{"compound": "ScZnIn", "space_group": "F-43m", "method": "r2SCAN", "near-Fermi-level density of states (DOS, window half-width ≈ 0.2 eV) [states/eV per atom]": 0.201, "⟨v_F⟩ [10⁵ m/s]": 3.872, "Drude plasma energy ħω_p averaged over directions [eV]": 1.833, "direction-averaged ρλ [10⁻¹⁶ Ω m²]": 54.71}
{"compound": "TaTiW2", "space_group": "Fm-3m", "method": "rMS-RPBEl", "near-Fermi-level density of states (DOS, window half-width ≈ 0.2 eV) [states/eV per atom]": 1.137, "⟨v_F⟩ [10⁵ m/s]": 5.506}
{"compound": "WTiN", "space_group": "C2/m", "method": "r2SCAN+SOC", "near-Fermi-level density of states (DOS, window half-width ≈ 0.2 eV) [states/eV per atom]": 0.573}
{"compound": "Al3Ge", "space_group": "Pm-3m", "method": "r2SCAN+D3(BJ)", "near-Fermi-level density of states (DOS, window half-width ≈ 0.2 eV) [states/eV per atom]": 0.417, "Drude plasma energy ħω_p averaged over directions [eV]": 12.49, "direction-averaged ρλ [10⁻¹⁶ Ω m²]": 5.118}